Calculations on a 2D slab of Ni$_2$VTe$_3$ (space group P2$_1$/m, no. 11) (2L) with DFT-LDA yield a DOS near E$_F$ (about ±0.2 eV) of 0.656 states/eV per atom.
Calculations on the FeMoV$_2$(110) surface (space group Fm$\bar{3}$m, no. 225) (slab thickness = 4.1 Å) with HISS+SOC yield a DOS near E$_F$ (about ±0.2 eV) of 0.739 states/eV per atom.
With HISS, we obtain for the (010) surface of TaPd2 (space group Immm) (9.6 Å film) a DOS near E$_F$ (about ±0.2 eV) of 0.509 states/eV per atom.
With HSE, we obtain for a (100)-cut slab of Ag$_3$Au$_8$ (parent-cubic {510} orientation, thickness of about 13 Å, with replacement of the outermost gold by mercury) a DOS near E$_F$ (about ±0.2 eV) of 0.211 states/eV per atom.
Calculations on the (110) surface of Hf2CuGe (space group P21/m) (9.0 Å film) with HSE yield a DOS near E$_F$ (about ±0.2 eV) of 0.752 states/eV per atom.
Calculations on the AgYMg$_2$(110) surface (space group F$\bar{4}$3m, no. 216) (slab thickness = 12.4 Å) with GGA-PBEsol yield a DOS near E$_F$ (about ±0.2 eV) of 0.828 states/eV per atom.
Calculations on the (100) surface of Ru3CoAl4 (space group I4/mmm) (4.2 Å film) with HSE yield a DOS near E$_F$ (about ±0.2 eV) of 0.313 states/eV per atom, a degree of spin polarisation around E$_F$ of 21.37 % and a max. atomic spin moment m$_s$ of 1.808 μB.
With GGA-PBEsol, we obtain for the GaZn$_2$Sc$_3$(110) surface (space group P4/mmm, no. 123) (slab thickness = 4.7 Å) a DOS near E$_F$ (about ±0.2 eV) of 1.368 states/eV per atom.
With GGA-PBEsol, we obtain for the ZnAg$_2$Ca$_3$(110) surface (space group P4/mmm, no. 123) (slab thickness = 10.2 Å) a DOS near E$_F$ (about ±0.2 eV) of 0.819 states/eV per atom.
Calculations on the CuTiSb(001) surface (space group I4/mmm, no. 139) (slab thickness = 13.4 Å) with HSE yield a DOS near E$_F$ (about ±0.2 eV) of 0.504 states/eV per atom.
Calculations on Au$_6$Pd$_2$Ta (space group C2/m, no. 12) with GGA-PBEsol (remark: doubtful) yield a DOS near E$_F$ (about ±0.2 eV) of 0.473 states/eV per atom.
Calculations on a (100)-cut slab of SnAgNi$_2$ (film thickness ca. 9 Å, {0001} surface in the underlying hexagonal setting, Bi substitution at the outermost Sn positions) with HSE yield a DOS near E$_F$ (about ±0.2 eV) of 0.294 states/eV per atom.